First-principles data

PBEsol on HSE06 geometries run on wurtzite AlN (P63mc), Ca on Al's site next to a vacancy of N, charge +1, spin 1/2, about Cs symmetry, nucleus: Al with 3 N at 1.82 to 1.85 Å, with the most spin, mean of 2 alike (remark: the isotropic part lacks core polarization) finished: isotropic ²⁷Al HFCC = 96.4 MHz, ²⁷Al anisotropic hyperfine constant b (A∥ = a + 2b) = 15.8 MHz